Simulation summary

[r²SCAN+U] NdCrO3 [Pnma]: E_f = -3.2 eV/atom